Calculated properties

When Sn3Ge3N8 (C2) is calculated with DFT-r2SCAN, the cell parameter a is 10.03 Å, the b lattice parameter is 7.192 Å and the c-axis lattice parameter is 7.012 Å.
When monoclinic hafnium zirconate (P21) is calculated with PBE0@PBE, the theoretical bandgap energy is 6.39 eV.
We ran DFT-r2SCAN on a neutral platinum-on-copper antisite (site 3 of 3) in orthorhombic PtCu5 (Cmmm) (36-atom simulation cell) and found that its DOS within ~0.4 eV of E_F is 0.333 states/eV per atom.
We ran DFT-PBEsol on monoclinic Y2ScAlN4 (Cm) (remark: doubtful) and found that its CBM effective mass is 0.69 m₀.
When a nanosheet of orthorhombic vanadium oxymonochloride (Pmmn) (layer number N = 1) is calculated with DFT-PBEsol, the magnetization M is 0.67 μ_B/atom.
When VTaO4 (I-4m2) is calculated with SevenNet-l3i5 (machine-learned potential), the single-crystal elastic constant C44 is 35.36 GPa, the isotropic Poisson ratio (VRH) is 0.357, the polycrystalline longitudinal sound velocity is 5.691 km s⁻¹, the v_t (polycrystal) is 2.681 km s⁻¹ and the Debye temperature Θ_D from the average sound velocity is 384.3 K.
When bismuth replacing hafnium in rhombohedral Hf2Zr2C3N (R-3m) (substitution level 1/8) is calculated with DFT-PBEsol, the DOS within ~0.4 eV of E_F is 0.143 states/eV per atom.
When rhombohedral AuAgI2 (R3m) is calculated with PET-MAD-S 1.6 (machine-learned potential), the heat of formation is -0.22 eV per atom.
When the (10-10) surface of K2GeF6 (P-3m1) (9.7 Å film) is calculated with HSE06@PBE, the electron affinity is 0.92 eV.
We ran DFT-PBEsol on the (100) surface of W2Mo3 (C2/m) (6.4 Å film) and found that its average nearest-neighbor distance is 2.602 Å, its distance between the top and bottom atomic planes of the slab is 4.833 Å and its shortest nearest-neighbor distance is 2.555 Å.
We ran PET-OMat-S (machine-learned potential) on tin replacing silicon (site 5 of 7) in rhombohedral MoCoNi3Si7 (R3m) (substitution level 1/21) and found that its substitution energy is 1.08 eV.
When the (001) facet of NaCl-type indium(II) telluride (9.4-Å-thick slab) is calculated with DFT-PBE, the average nearest-neighbor distance is 3.118 Å, the distance between the top and bottom atomic planes of the slab is 6.658 Å and the shortest nearest-neighbor distance is 3.090 Å.